Calculated properties

Compound	Space group	Case	Theory	Remark	Result
pyrochlore Nb2Ca2O7	-	-	HSE06 hybrid DFT	-	ε∞ 4.63; lowest zone-centre optical mode frequency -99 1/cm; highest phonon frequency at Γ with the non-analytical term correction 895 1/cm
Pt3La7	No. 186	-	r2SCAN meta-GGA	-	shear modulus 14 GPa; tensile modulus 39 GPa
spiroffite (Mn2Te3O8)	-	-	r2SCAN meta-GGA	-	ΔHf -1.40 eV atom⁻¹
Sr2Ga2O5	Pbca	-	r²SCANh	-	computed direct band gap 4.66 eV; computed band gap including spin-orbit coupling 4.66 eV; mass density 5.11 g/cm^3; ΔE vs. competing phases -1 meV atom⁻¹
Hf5BN4	No. 87	-	r2SCAN meta-GGA	-	volume per atom 12.0 A^3/atom
Ti7Ni6	R-3m	(11-26) surface	r2SCAN meta-GGA	-	surface energy per unit area 2.26 J/m2
Hf2AlSi	Amm2	(111) surface	r2SCAN meta-GGA	-	surface energy per unit area 1.82 J/m2
YCuIn2	I4/mmm	-	r2SCAN meta-GGA	-	ρ(300 K) 16.0 micro-ohm cm
chalcopyrite SnBeAs2	-	-	r2SCAN meta-GGA	-	largest eigenvalue of κ_lat (r2SCAN, phonon BTE, T = 300 K) 26.68 W m-1 K-1; lattice thermal conductivity enhancement on isotopic purification at 300 K (r2SCAN) 7.0 %
Ga2Mg3La	No. 65	-	r2SCAN meta-GGA	-	net spin moment 0.00 μB per atom
Mn3KO6	No. 15	-	r²SCAN+U	-	ΔHf -1.97 eV atom⁻¹
VPaO5	No. 57	(031) surface plane	r2SCAN meta-GGA	-	ionization potential (IP) 7.14 eV
Nb4TiSe2S2	No. 12	-	r2SCAN meta-GGA	-	phonon-limited resistivity at 300 K along the most conductive direction (r2SCAN) 67.69 micro-ohm cm; resistivity ratio of the least conductive to the most conductive direction at the r2SCAN level 1.60; ρph(77 K) from Ziman's formula with r2SCAN 13.84 micro-ohm cm; temperature coefficient of the phonon-limited resistivity at 300 K in r2SCAN 0.366 % per K; Drude relaxation time at 300 K 6.06 fs; Drude plasma frequency calculated with r2SCAN 3.02 eV
In4Y3Ca	No. 166	-	r²SCAN+rVV10	-	bulk modulus 58 GPa
Ga2SbAs	No. 122	-	Boltzmann equation in r²SCAN+rVV10	-	highest-to-lowest directional ratio of lattice thermal conductivity κl at 300 K obtained by solving the BTE with r2SCAN force constants 1.14; smallest eigenvalue of the κL tensor at 300 K (r2SCAN-BTE) 19.90 W m-1 K-1; mean fractional phonon linewidth ⟨Γ/ω⟩ at T = 300 K from vdW-corrected r²SCAN 0.5 %; Tr(κL)/3 at 300 K from DFT (r2SCAN) and the Boltzmann transport equation 21.75 W m-1 K-1
MnCs2Te2	No. 72	temperature: 300	Boltzmann equation in PBEsol	without scattering by spins	average phonon thermal conductivity at 300 K from Boltzmann transport with the PBEsol functional 0.585 W m-1 K-1; lattice thermal conductivity along the least conductive direction at 300 K (BTE, PBEsol) 0.35 W m-1 K-1; ratio of highest to lowest directional lattice thermal conductivity at 300 K from the Boltzmann transport equation with PBEsol 2.75
HfCoAl2	Cmcm	(170) surface, no spin	r2SCAN meta-GGA	-	work function Φ 3.79 eV
Zr3Fe4Ge4	Immm	-	r2SCAN meta-GGA	-	shear modulus 74 GPa; tensile modulus 190 GPa
Mg4MnTiO8	P2/m	-	r²SCAN+U	-	mass density 3.67 g/cm^3; ΔE vs. competing phases 335 meV atom⁻¹
SnGa4Sb2Se	No. 82	temperature: 600, bands: hse06, doping: 19	Boltzmann transport with scattering in proportion to the density of states (r²SCAN's bands fitted to HSE06's, with spin-orbit coupling)	-	Seebeck coefficient at 600 K and an electron concentration of 10¹⁹ cm⁻³ (scattering rate proportional to the DOS) -93 μV K⁻¹; Seebeck coefficient α at nh = 10¹⁹ cm⁻³ and T = 600 K with relaxation time τ ∝ 1/DOS 138 μV K⁻¹
InTi	No. 123	-	r2SCAN meta-GGA	-	volume per atom 19.4 A^3/atom
HoAsO4	I41/amd	-	r2SCAN meta-GGA	4f moments left out	net spin moment 0.00 μB per atom
HgP2	P-3m1	-	r2SCAN meta-GGA	-	r2SCAN electron-phonon coupling constant λ at a doping of 0.1 electrons per atom 1.03; logarithmic average phonon frequency ω_log at a doping of 0.1 electrons per atom in r2SCAN 11.8 meV; Tc (anisotropic, r2SCAN, 0.1 e⁻/atom doping) 13.9 K; SC transition temperature (r2SCAN, electron-doped, 0.1 e⁻/atom) 10.4 K
huntite-type YAl3B4O12	-	temperature: 300, grain: 20, mass of: Al, mass: 69.7	Boltzmann equation in r²SCAN, with Al's mass set to 69.7	-	orientation-averaged phonon thermal conductivity at 300 K from the Boltzmann transport equation using r²SCAN and a modified mass for one element 9.56 W m-1 K-1; maximum directional κL at 300 K from the r2SCAN phonon Boltzmann transport equation with one element's mass modified 11.29 W m-1 K-1; smallest principal component of the lattice thermal conductivity tensor at 300 K from the Boltzmann transport equation with r²SCAN and a modified mass for one element 8.70 W m-1 K-1; κ_lat anisotropy ratio (max/min) at 300 K from the r2SCAN phonon BTE with mass substitution on a single element 1.30; r2SCAN BTE isotope-pure κph at T = 300 K, averaged over directions, with one element assigned a different mass 9.61 W m-1 K-1; mean relative phonon linewidth at 300 K (BTE, r2SCAN, one element's mass changed) 1.13 %
Cu2MgCe2	No. 127	-	r2SCAN meta-GGA	the magnetic order is undecided	net spin moment 0.00 μB per atom
ZnRu3Nb2	No. 65	-	G0W0@r²SCAN	-	G0W0 quasiparticle lifetime of electrons 2 eV above the Fermi level 6.7 fs; electron IMFP at 2 eV (G0W0) 2.1 nm; electron IMFP at 5 eV (G0W0) 1.3 nm; G0W0 hole lifetime at 2 eV 15.2 fs; inelastic mean free path (IMFP) of 2 eV holes from G₀W₀ 5.0 nm
Os2CeSi2	No. 139	-	r2SCAN meta-GGA	-	shear modulus 91 GPa; tensile modulus 229 GPa
Sc5Sb4S	No. 139	-	Eliashberg theory (on r²SCAN's linear response, with PBEsol's spin-orbit correction)	-	γ (r2SCAN, with SOC correction if any) 9.54 mJ/(mol K²); anisotropic Migdal–Eliashberg critical temperature Tc (r²SCAN, SOC-corrected where applicable) 7.8 K; electron-phonon coupling parameter λel-ph 0.57; superconducting transition temperature from isotropic Eliashberg theory 1.1 K; relative width of the superconducting gap distribution on the Fermi surface in r2SCAN, with any spin-orbit coupling correction 396 %; clean-limit λL (r2SCAN, SOC-corrected where applicable) 94 nm
Ga2Cu2Se3S	No. 5	-	Boltzmann equation in r²SCAN	-	coherence fraction κC/(κP + κC) at 300 K from r2SCAN BTE calculations 1.42 %; highest-to-lowest directional ratio of lattice thermal conductivity κl at 300 K obtained by solving the BTE with r2SCAN force constants 1.11; smallest eigenvalue of the κL tensor at 300 K (r2SCAN-BTE) 6.71 W m-1 K-1; ⟨Γ/ω⟩ (phonon BTE, r2SCAN, 300 K) 2.14 %; Tr(κL)/3 at 300 K from DFT (r2SCAN) and the Boltzmann transport equation 7.00 W m-1 K-1
In2MgCu2S5	No. 8	temperature: 600, bands: hse06, doping: 19	r²SCAN's bands fitted to HSE06's (with spin-orbit coupling)	-	Eg used (HSE06+SOC, < 0 for band overlap) 1.26 eV
SnZr3O8	No. 2	-	r2SCAN meta-GGA	-	mass density 6.07 g/cm^3; ΔE vs. competing phases 41 meV atom⁻¹; energy of cohesion 6.82 eV atom⁻¹
VCeO4F	No. 62	-	r²SCAN+U	-	net spin moment 0.00 μB per atom